First-principles data

Within vdW-DF2, atomic Cl adsorbed on bare tetragonal W2N(001), of the β-Mo2N type (coverage 0.68 per nm²) (remark: the surface is metastable, as it has a lower form) is found to have a length of the shortest adsorbate-to-surface Cl-W bond of 2.56 Å.
The etch step (*Si)GeHCl2 → *SiCl + GeHCl(g) (GeHCl leaving) on Si(111) with one H on each top Si atom (1.15 nm² supercell) was studied in r2SCAN+rVV10 (remark: not checked against measurements), where its surface reaction energy before product desorption equals 0.94 eV.
polar orthorhombic (Pca21) HfO2 ((011) film at -2% biaxial strain, single domain, axis 1 the long one and 3 along the polarization as counted from fluorite) was studied in r2SCAN+rVV10 (remark: not checked against measurements), where its piezoelectric stress coefficient e33 equals -1.45 C/m2, its piezoelectric stress coefficient e31 equals -0.99 C/m2, its piezoelectric stress coefficient e32 equals -1.28 C/m2, its piezoelectric stress coefficient e15 equals -0.03 C/m2 and its piezoelectric stress coefficient e24 equals 0.79 C/m2.
Within optB88-vdW//r2SCAN+rVV10, bis(ethylcyclopentadienyl)ruthenium adsorbed on a full inhibitor layer of hexafluoroacetylacetone (enol) (bound by Hhfac → C5HO2F6* + ½ H2; 2.8 per nm²), less one molecule per cell, on pristine TiN(100) (surface cell area 1.78 nm²) (remark: not checked against measurements; its electronic state is in doubt) is found to have an adsorption energy for molecular (undissociated) adsorption, negative if favorable of -0.84 eV.
Within ωB97M-V//PBE0-D3(BJ), the gas-phase reaction TaHCl4 → TaHCl3 + Cl is found to have a bond-breaking enthalpy at 298 K of 376.4 kJ mol⁻¹, a ΔG_rxn at 298 K and 1 bar of 332 kJ mol⁻¹, a ΔG_rxn at 500 K and 1 bar of 301 kJ mol⁻¹ and a ΔG_rxn at 700 K and 1 bar of 271 kJ mol⁻¹.
A surface Ru atom (bonded to 6 Al and 4 Ru, and to Cl of the adsorbate; 0.1 Å above the adsorbate-free surface's top heavy atom; one of 2 alike) beside reacted SiH2Cl2 (split into ClSi (on Ru), 2 × H (on Ru) and Cl (on Al and Ru)) on pristine RuAl(110) (coverage = 1.00/nm2) was studied in r2SCAN+rVV10 (remark: other products may be lower), where its minimum Ru–Al bond length equals 2.52 Å, its maximum bond distance r_max(Ru–Al) equals 2.66 Å, its min. Ru-Ru bond distance equals 2.95 Å, its max. Ru-Ru bond distance equals 3.03 Å and its substrate–adsorbate bond distance d(Ru–Cl) equals 2.48 Å.
Within r2SCAN, an In atom (neighbours O at 2.14, 2.16, 2.19, 2.22, 2.26 and 2.27 Å; nearest metal In at 3.04 Å; 3.77 Å from the defect) at an O vacancy holding one H (charge 0; as H on metal; the missing O was bonded to 3 In; nearest metals In at 2.0 Å, In at 2.1 Å, In at 2.1 Å, Ga at 3.5 Å and In at 3.8 Å) in amorphous In-Ga-Zn oxide (In:Ga:Zn = 3:1:1) (remark: a learned potential made the glass; it may ionize in a larger cell; this form is never the stable one in HSE06) is found to have a s-like net spin within the atom's PAW radius of 0.004 electrons, a spin-up minus spin-down p occupancy of the atom's PAW sphere of 0.001 electrons and a d-orbital spin population in the atom's PAW sphere of 0.001 electrons.
An In atom (with a share of the trapped electrons; neighbours O at 2.10, 2.10 and 2.13 Å; nearest metal In at 2.86 Å; 1.85 Å from the defect) at an O vacancy (charge 0; the missing O was bonded to 2 In and 2 Zn; nearest metals Zn at 1.7 Å, In at 1.8 Å, In at 2.0 Å, Zn at 2.4 Å and Zn at 3.1 Å) in amorphous In-Ga-Zn oxide (In:Ga:Zn = 5:1:6) was studied in HSE06 ΔSCF on r2SCAN geometries (remark: not checked against measurements; a learned potential made the glass), where its In 3d binding energy relative to the average for indium in the defect-free film equals -0.03 eV.